| crystal | system | functional | remark | energy of the transition state with respect to the separated reactants [eV] | surface reaction barrier starting from the adsorbed state [eV] | ΔE_TS = E_TS(with inhibitor) − E_TS(without inhibitor), best site on each surface [eV] | energy of the adsorbed products relative to the separated reactants [eV] | reaction energy from the separated reactants to the separated products [eV] |
|---|---|---|---|---|---|---|---|---|
| NH2/NH-terminated amorphous Si3N4 (4.3 NH2/nm², 4.3 NH/nm²) | reaction N-H* + HfCl4 → N-HfCl3* + HCl at a full inhibitor layer of phenol (bound by phenol → C6H5O* + H*; 1.7 per nm²), 1.16 nm² supercell | rev-vdW-DF2//r2SCAN+rVV10 | not checked against measurements; its edge-sharing tetrahedra may be unusually reactive; one patch of a glass that a learned potential made; the slab has a lower form | -1.10 | 0.60 | -0.03 | -1.79 | -0.74 |